Simulation summary

HSE predicts that Co migration by the interstitial mechanism in Cu2O in Pn-3m (cuprite, charge +1, unpaired electrons: 2) (remark: The search reached its limit of time before it had tried every likely hop, so a lower path is likelier than usual) has a migration barrier (in all three dimensions) of 0.67 eV. r²SCAN+rVV10 with HSE06 band edges predicts that the point defect Ni_{Mg} in tetragonal Mg₄TeSe₂S in P4̄m2 (at (x, y, z) = (0, 0.5, 0.15), Wyckoff 2g) has a unpaired electrons (charge +1) of 3, a unpaired electrons (charge 0) of 2 and a unpaired electrons (charge -1) of 1. HSE predicts that ScInBr4 in C2/m has a theoretical layer band gap of 2.31 eV. r²SCAN predicts that the (01-12) surface of Hf3NbC4 in R-3m (ending in half a plane of C over half a plane of Hf, half a plane of C and HfNb) has an outer atoms move out from slab middle (C) of -0.23 Å. HSE gives the (101̄) surface of monoclinic HfSe₃ in P2₁/m (Se termination above 2 Se, from the bulk band edges) an ionization energy of 5.52 eV. r²SCAN+rVV10 gives the (100) surface of monoclinic NaH₂AsO₄·H₂O in P2₁/m (a half-occupied layer of Na termination above 2 O) a tensile surface stress averaged over directions of 0.0 N/m. r²SCAN with HSE06 band edges gives interstitial Ag in HfO2 in Pca21 (remark: further charges may be stable) a transition level above valence band (+3/+2) of 0.87 eV, a transition level below conduction band (+3/+2) of 5.21 eV, a transition level above valence band (+2/+1) of 1.38 eV, a transition level below conduction band (+2/+1) of 4.71 eV, a transition level above valence band (+1/-1) of 4.33 eV and a transition level below conduction band (+1/-1) of 1.76 eV. r²SCAN gives the (01-12) surface of Ba2CaC6O6N6 in R-3 (ending in O (out of BaO) over Ba (out of BaO) and C) an outer atoms move out from slab middle (O) of 0.12 Å. r²SCAN predicts that the (100) surface of orthorhombic Sr₂BN₂F in Pnma (Sr termination above F, from the bulk band edges) has an ionization energy of 3.00 eV. HSE gives the (001) surface of CsSmSiS4 in P212121 (ending in Cs over S, from the bulk band edges) (remark: 4f levels left out) an electron affinity of 0.62 eV. r²SCAN+rVV10 predicts that monoclinic GaInS₃ in C2/m has a layer thickness between outermost nuclei of 8.06 Å, a layer spacing in the crystal of 9.91 Å and a shortest contact between layers of 3.65 Å. HSE gives Cr on Zn's site in Ba2ZnO3 in C2/c a transition level above valence band (0/-1) of 3.76 eV, a transition level below conduction band (0/-1) of 0.65 eV, a transition level above valence band (-1/-2) of 4.12 eV and a transition level below conduction band (-1/-2) of 0.28 eV. r²SCAN+rVV10 with HSE06 band edges gives the point defect Zr_{Y} in monoclinic BiYSe₃ in P2₁/m a transition level above valence band (+1/0) of 1.76 eV and a transition level below conduction band (+1/0) of 0.16 eV. HSE gives the S_{O}–Va_{Ga} pair in monoclinic Ga₂O₃ (remark: S_O–v_Ga(+3) can rearrange into a lower defect; S_O–v_Ga can rearrange into a lower defect; v_Ga(+1) can rearrange into a lower defect; the host may rearrange around v_Ga(+1); v_Ga can rearrange into a lower defect) a binding energy (positive if they attract) (S_O(+2) + v_Ga(+1) → S_O–v_Ga(+3)) of 6.88 eV. r²SCAN gives a neutral O vacancy in Ca3Sc2Ge3O12 in Ia-3d (O-rich) a defect formation energy of 4.44 eV. r²SCAN gives the (130) surface of naldrettite (Pd₂Sb) (Pd termination above Sb, Sb, Pd and Pd) a work function of 4.69 eV.